Task: estimate the r2SCAN+rVV10//rev-vdW-DF2 result for the reaction HfCp2Cl2* → Hf(cyclo[CCHCHCHCH])CpCl2* + H* on Hf/N-terminated HfN(100) (remark: the same calculation in rev-vdW-DF2 missed its lab check; the barrier may be too low, as DFT didn't follow the whole path).
Answer: barrier height from the adsorbed reactant to the transition state 0.27 eV and ETS relative to the gas-phase reactant -1.99 eV

Task: estimate the RPBE//rev-vdW-DF2 result for Ni(PF3)4* → Ni(PF3)3* + PF3* on Ni/Si-terminated NiSi(111) with 2.6 Si/nm² preadsorbed (1.54 nm² cell) (remark: the reactant is unbound in this method, so this means little).
Answer: barrier height from the adsorbed reactant to the transition state 1.34 eV

Q: What does RPBE//rev-vdW-DF2 give for the reaction Rh(EtCp)(CO)2* → Rh(CO)2* + (EtCp)* on Rh(111) precovered with 7.6 CO per nm² (1.57 nm² cell) (remark: only an estimate, as no saddle converged)?
A: The barrier height from the adsorbed reactant to the transition state is 2.00 eV and the transition-state destabilization relative to the clean surface, both energies referenced to the gas (positive = less stable) is 2.33 eV.

Q: What does RPBE//rev-vdW-DF2 give for the reaction AlClF2* → AlF2* + Cl* on Al-terminated D023-ZrAl3(110)?
A: The barrier height from the adsorbed reactant to the transition state is 0.27 eV and the ETS relative to the gas-phase reactant is -1.41 eV.

Q: What does RPBE//rev-vdW-DF2 give for the reaction SiBrCl2* → SiCl2* + Br* on Si-terminated HfSi(210) (axes b < c < a)?
A: The barrier height from the adsorbed reactant to the transition state is 0.05 eV.

Q: What does rev-vdW-DF2 give for the surface reaction N2O* → N2* + O* over Ru(0001) at a Me-amd coverage of 3.1 per nm² (1.59 nm² cell, Me-amd: N,N'-dimethylacetamidinate) (remark: this method missed its lab check on clean surfaces' barriers; the saddle has no imaginary mode on a rigid slab; the saddle is mainly another motion than the bond's breaking)?
A: The barrier height from the adsorbed reactant to the transition state is 0.22 eV, the Ea,rev (from separately adsorbed products) is 3.07 eV and the ETS relative to the gas-phase reactant is -1.01 eV.

Q: What does rev-vdW-DF2 give for the reaction Al(C2H5)3* → Al(C2H5)2* + C2H5* on Al/Ni-terminated NiAl(110) precovered with 1.2 iPr-amd per nm² (1.64 nm² cell, iPr-amd: N,N'-diisopropylacetamidinate) (remark: this method missed its lab check on clean surfaces' barriers; the layer rearranges into a higher form than its reference, and a lower one may exist; an earlier saddle may be higher)?
A: The barrier height from the adsorbed reactant to the transition state is 0.37 eV.

Q: What does r2SCAN+rVV10//rev-vdW-DF2 give for Al(CH3CH(CH2)CH3)3* → Al(CH3CH(CH2)CH3)2* + CH3CH(CH2)CH3* on the Al/Ru-terminated RuAl(110) surface (remark: the same calculation in rev-vdW-DF2 missed its lab check; the slab's lower magnetic state isn't used)?
A: The barrier height from the adsorbed reactant to the transition state is 0.23 eV and the ETS relative to the gas-phase reactant is -2.83 eV.